Simulation summary

| Formula | Space group | System | Theory | Remark | Calculated band gap [eV] |
|---|---|---|---|---|---|
| Hg2Zn3SSe4 | R3m | +3.6% biaxial strain in the (11-20) plane | DFT-r2SCAN | doubtful: the gap is so narrow that the bands may be crossed or inverted | 0.0 |
| cubic Ni3Nb | Pm-3n | - | DFT-HSE06 | - | 0.0 |